First-principles data

α-cristobalite SiO2(101) with 4.9 single silanols per nm², band of the O-H stretch of OH bonded to Hf and Si (one mode per cell) at the reacting site after the step Hf-O-H* + SiH(NMe2)3 → Hf-O-SiH(NMe2)2* + HNMe2 (earlier: HfCl4 binds at O-H and loses Cl as HCl, then H2O replaces the grafted group's Cl with OH, releasing HCl (three times)), 1.6 nm² cell
functional: r2SCAN+rVV10
remark: not checked against measurements; the product may have lower forms
infrared band strength per cell for out-of-plane polarisation: 8.2 km/mol